{"compound": "ZrSSe", "system": "nanosheet", "method": "rSCAN", "calculated smallest direct gap [eV]": 1.423}
{"compound": "BiTeI", "system": "nanosheet, strained -0.75% along both in-plane axes", "method": "DFT (r2SCAN)", "energy relative to the unstrained cell [meV/atom]": 0.947, "mean in-plane stress, positive in tension [N/m]": -0.301}
{"compound": "HfZrGe2O8", "space_group": "I-4", "system": "under uniaxial strain of -0.5% in the [110] direction", "method": "PET-MAD-S 1.6 (machine-learned potential)", "energy relative to the unstrained cell [meV/atom]": 0.218, "uniaxial stress, positive in tension [GPa]": -1.416}
{"compound": "ordered Sc0.5Ga0.5N", "space_group": "P4/mmm", "method": "DFT (PBE)", "shear modulus (Hill average) [GPa]": 130.2, "Young's modulus (Hill average) [GPa]": 317.9, "elastic constant C11 [GPa]": 396.7, "elastic constant C12 [GPa]": 52.99, "elastic constant C13 [GPa]": 125.6, "elastic constant C33 [GPa]": 305.9}
{"compound": "Ni3Au3Sn2", "space_group": "R-3m", "method": "DFT (PBEsol)", "energy of formation [eV/atom]": -0.07}
{"compound": "Sc2InN3", "space_group": "C2/m", "method": "AM05", "calculated smallest direct gap [eV]": 1.407}
{"compound": "HfVW2Si4", "space_group": "Pmm2", "system": "with the lattice vectors of HfTiW2Si4", "method": "SCAN", "density of states within about 0.2 eV of the Fermi level [states/eV per atom]": 0.530}
{"compound": "ordered Zr0.75Hf0.25Se2", "space_group": "Pmm2", "method": "DFT-LDA", "calculated smallest direct gap [eV]": 0.693}